Calculated properties

Task: estimate the r2SCAN result for a P<sub>Hf</sub> center in m-HfO<sub>2</sub> (net charge -1, off-centre P in the optimised geometry).
Answer: shortest P–O distance among the neighbors of P and of its initial site 1.64 Å, P–O bond-stretching force constant (closest O atom among the neighbours of P and of its original site) 15.4 eV/Å², d(P–O) for the 2nd closest O neighboring P or its starting site 1.66 Å, spring constant for stretching between phosphorus and the 2nd closest oxygen atom adjacent to it or to its initial position 13.5 eV/Å², 3rd shortest P–O distance, counting neighbors of P and of its unrelaxed position 1.69 Å and longitudinal spring constant between phosphorus and its 3rd nearest oxygen atom among the neighbors of its relaxed and initial positions 11.6 eV/Å²

Q: What does PBEsol give for P on O's site in α-Al2O3 (R-3c) (charge +5, P relaxed off the site, like an interstitial beside a vacancy)?
A: The distance r(P–O) to the 2 nearest O atoms adjacent to P or to its site before relaxation is 1.56 Å, the k<sub>stretch</sub>(P–O) for the 2 nearest O neighbouring P or its starting site is 32.7 eV/Å², the distance r(P–Al) to the 2 nearest Al atoms adjacent to P or to its site before relaxation is 2.88 Å, the k<sub>stretch</sub>(P–Al) for the 2 nearest Al neighbouring P or its starting site is 2.2 eV/Å², the P···Al contact distance for the 3rd to 4th closest of the Al atoms adjacent to P or to its site before relaxation is 2.94 Å and the P–Al stretching force constant for the 3rd to 4th nearest Al among the neighbors of P and of its initial site is 3.2 eV/Å².